At the r2SCAN level, the (111) surface of InN (F-43m) shows a specific surface energy of 2.17 J m-2. According to r2SCAN, against HSE06's band edges, Cu incorporated on the Zn sublattice (CuZn) in orthorhombic ZnAlPS (Pmn2₁) has a Cu acceptor level above the valence band maximum of 0.95 eV and a depth of the defect's deepest level from the nearer band edge of 0.95 eV. According to HSE06, rhombohedral La₂FeAlO₆ (R-3) has a computed band gap of 3.73 eV. According to r2SCAN, YScC (F-43m) has a net spin moment of 0.16 μ_B/atom. At the r2SCAN+rVV10 level, triclinic Hf₃TiGe₇TcF₃₂ (P1) shows a G of 13 GPa and a Young's modulus of 33 GPa. According to r2SCAN, Na2HfTeO6 (P21/c) has a density of 6.33 g cm⁻³, a decomposition energy ΔE_d (compound minus competing phases) of -38 meV/atom and a cohesive energy per atom of 5.05 eV per atom. According to r2SCAN, rhombohedral LiTaIr₃ (R-3m) has a K_0 of 194 GPa. According to r2SCAN, rhombohedral Ni₄Al₇Se₂ (R-3m) has a density of 4.54 g cm⁻³, a decomposition energy ΔE_d (compound minus competing phases) of 126 meV/atom, a cohesive energy per atom of 4.37 eV per atom and a Fermi-level density of states of 0.39 per eV per atom. At the r2SCAN+rVV10 level, the (001) surface of monoclinic Pt₈CuAg₁₅ (Cm) shows a specific surface energy of 1.41 J m-2. At the r2SCAN level, hexagonal Sr₄MgSiTe₂Se (P6₃/mmc) shows a G of 27 GPa and a Young's modulus of 66 GPa. At the r2SCAN level, He at an interstitial site (Heᵢ) in tetragonal LaVO₄ (I4₁/amd) shows a binding energy E_b of one inserted He atom of -0.68 eV, a relaxation volume Ω_rel of an interstitial helium atom of 2.5 Å^3 and a change in total magnetization of the cell upon insertion of one He atom of 0.00 μB. At the HSE06 level, triclinic EuMn₃InAl₇Te₁₆ (P1) shows a computed minimum direct energy gap of 2.24 eV, a density of 4.70 g cm⁻³ and a decomposition energy ΔE_d (compound minus competing phases) of 50 meV/atom. At the r2SCAN level, Ba8Ga4HfTiTe2O24 (R-3m) shows a cell volume per atom of 13.5 Å3/atom. According to r2SCAN, orthorhombic Mg₄MnTaN₆ (Fdd2) has a max. atomic moment of 2.65 μB, a saturation magnetization of 0.21 T, an absolute DOS spin polarization at E_F of 69 % and an energetic preference for ferromagnetism over the lowest-lying alternative ordering of 18 meV per magnetic atom. At the r2SCAN level, the (0001) surface of hexagonal Ta₄Fe₃ (P6/mmm) shows a specific surface energy of 2.97 J m-2. At the r2SCAN+U level, rhombohedral MnGa₂O₄ (R-3) (remark: the magnetic order is undecided) shows a net spin moment of 0.71 μ_B/atom. At the r2SCAN+rVV10 level, the (010) surface of triclinic CuC₁₂As₄N₁₂F₃₁ (P1) (remark: perhaps lowered by a distortion) shows a specific surface energy of 0.29 J m-2. According to PBEsol, the (01-13) surface of Ti2Al2N (P-3m1) has a workfunction of 4.02 eV. According to r2SCAN, tetragonal NiCu₂Be₂ (I4/mmm) has a cell volume per atom of 9.6 Å3/atom. According to r2SCAN+rVV10, monoclinic CaTe₃ (C2/m) has a net spin moment of 0.00 μ_B/atom. At the r2SCAN+D4 level, the (130) surface of orthorhombic AlTe₃ (Ibam) (remark: perhaps lowered by a distortion) shows a specific surface energy of 0.15 J m-2. At the r2SCAN level, hexagonal Zr₄Mn₃Fe₃Pd₂ (P-6m2) shows a computed band gap of 0.00 eV. According to r2SCAN, the (201) surface of monoclinic Sc₂CoRhGe₂ (P2₁/m) has a specific surface energy of 1.72 J m-2. According to r2SCAN, tetragonal Nb₄SiSeS₃ (I4/mcm) has an E_f of -1.04 eV per atom.